When NpHBr<sub>5</sub> in C2/c, No. 15 is calculated with r²SCAN+rVV10, the in-plane hole mass is 2.1 mₑ, the density of states effective mass of holes is 2.7 mₑ, the N<sub>v</sub> at room temperature is 1.1e+20 cm^-3, the VB1–VB2 splitting in the spin channel of the VBM is 0.08 eV and the energy separation between the spin-up and spin-down valence-band maxima is 0.62 eV.
When Rb2KIrCl6 in P-3m1 is calculated with r²SCAN+rVV10, the volume per atom is 31.5 Å³/atom.
When the terbium copper aluminum germanide Tb3CuAl3Ge2 in P-62m is calculated with r2SCAN meta-GGA, the average net Bader charge per Tb atom is 1.42 e, the average net Bader charge per Cu atom is -1.66 e, the average net Bader charge per Al atom is 0.48 e and the average net Bader charge per Ge atom is -2.02 e.
We ran r2SCAN meta-GGA on RhSbS in Pca2<sub>1</sub>, No. 29 and found that its bulk modulus divided by modulus of rigidity is 1.62, its longitudinal acoustic velocity is 5.62 km s⁻¹, its shear wave velocity is 3.27 km s⁻¹, its average sound velocity is 3.62 km s⁻¹, its θ<sub>Debye</sub> is 407 K and its theoretical minimum κ<sub>L</sub> is 0.96 W m-1 K-1.
We ran r2SCAN meta-GGA on Cr<sub>4</sub>SiSe<sub>8</sub> in F-43m, No. 216 and found that its molecular-field ordering temperature is 276 K, its paramagnetic Curie temperature θ<sub>p</sub> is 225 K, its energy span of the magnon dispersion is 67 meV and its maximum magnon velocity v<sub>max</sub> is 3.5 km s⁻¹.
When CoNi<sub>3</sub>Ca<sub>4</sub>Si<sub>8</sub>O<sub>24</sub> in P2, No. 3 is calculated with r²SCAN+U, the single-crystal elastic constant C46 is -0.7 GPa.
When TiTeSe in P2<sub>1</sub>/m, No. 11 is calculated with r²SCAN+rVV10, the enthalpy of formation is -1.06 eV atom⁻¹.
We ran r2SCAN meta-GGA on AgZn2Al in Pmmm and found that its Ag 4d partial density of states at the Fermi level per eV per Ag atom is 0.057, its Zn 3d partial density of states at the Fermi level per eV per Zn atom is 0.009 and its Al 3p partial density of states at the Fermi level per eV per Al atom is 0.33.
We ran r²SCAN+rVV10 on C<sub>24</sub>H<sub>18</sub>BrCo<sub>2</sub>KO<sub>8</sub> in P-1, No. 2 and found that its density-of-states mass of conduction electrons is 3.3 mₑ, its conduction band effective density of states N<sub>c</sub> at room temperature is 1.5e+20 cm^-3, its energy separation between the two lowest conduction bands is 0.10 eV, its density of states effective mass of holes is 22 mₑ, its N<sub>v</sub> at room temperature is 2.7e+21 cm^-3 and its VB1–VB2 splitting is 0.00 eV.
We ran r2SCAN meta-GGA on Pd8Ga2Sn in Immm and found that its unscreened Drude plasma energy is 5.30 eV, its smallest principal value of unscreened ħω_p is 5.05 eV, its localized surface plasmon resonance quality factor −ε<sub>1</sub>/ε<sub>2</sub> at 633 nm is 0.34, its total solar absorptance of an opaque surface is 34 %, its VLT (10 nm film) is 23 % and its spectral width of the indefinite-permittivity range is 0.00 eV.
When C<sub>4</sub>H<sub>3</sub>Cl<sub>4</sub>O<sub>4</sub>Rb in P-1, No. 2 is calculated with r²SCAN+rVV10 shifted to the HSE06 gap, the direct absorption onset at α = 1 μm⁻¹ is 5.79 eV, the computed blueshift of the absorption onset from the bandgap is 0.08 eV, the direct absorption onset at α = 10 μm⁻¹ is 6.53 eV, the direct optical absorption coefficient α at λ = 589 nm is 0.00 per μm and the ideal solar cell efficiency η (thickness L = 0.5 μm, direct absorption) is 0.0 %.
When AlPtPdBa in R3m, No. 160 is calculated with r2SCAN meta-GGA, the Ba 5d partial density of states at the Fermi level per eV per Ba atom is 0.39, the Pd 4d partial density of states at the Fermi level per eV per Pd atom is 0.15, the Pt 5d partial density of states at the Fermi level per eV per Pt atom is 0.16 and the Al 3p partial density of states at the Fermi level per eV per Al atom is 0.42.